Q: What does r2SCAN+SOC give for orthorhombic Hf2 Si3 Zr4 in Amm2, #38?
A: The energy of formation is -0.8 eV/atom.

Q: What does r2SCAN give for Mn5B2Ge in I4/mcm?
A: The energy of formation is -0.3 eV/atom.

Task: estimate the HSE06 result for monoclinic Ni5 V1 in C2/m, #12 (remark: doubtful: it includes the strain energy of another functional's geometry).
Answer: energy of formation 0.0 eV/atom

Q: What does r2SCAN+rVV10+SOC give for Pb3SnSe2Te2 in Cm (remark: doubtful: it includes the strain energy of another functional's geometry)?
A: The energy of formation is -0.4 eV/atom.

Q: What does PBEsol give for tetragonal Cd1 Ge1 Se4 Tl2 in I-42m, #121?
A: The energy of formation is -0.4 eV/atom.

Q: What does PET-OMat-S (machine-learned potential) give for orthorhombic Au5 Hf1 in Cmmm, #65?
A: The energy of formation is -0.3 eV/atom.

Task: estimate the PET-OMat-S (machine-learned potential) result for tetragonal Hf4 Mo1 Nb4 Ta3 in I4mm, #107.
Answer: energy of formation 0.1 eV/atom

Q: What does PBEsol give for triclinic Cr2 Ge1 S5 Se1 V1 in P1, #1?
A: The energy of formation is -0.6 eV/atom.

Task: estimate the r2SCAN+D3(BJ)-ATM result for monoclinic Mo2 Nb1 S10 Ti2 in Cm, #8 (remark: doubtful: it includes the strain energy of another functional's geometry).
Answer: energy of formation -1.2 eV/atom

Task: estimate the r2SCAN+SOC result for orthorhombic Al2 As1 In1 Sb2 in Imm2, #44 (remark: doubtful: it includes the strain energy of another functional's geometry).
Answer: energy of formation -0.3 eV/atom

Task: estimate the HSE06 result for InTiF5 in Imm2 (remark: doubtful: it includes the strain energy of another functional's geometry).
Answer: energy of formation -3.1 eV/atom

Task: estimate the HSE06 result for tetragonal ordered CsCaAs0.25P0.25Sb0.5 in I4mm, #107.
Answer: energy of formation -0.9 eV/atom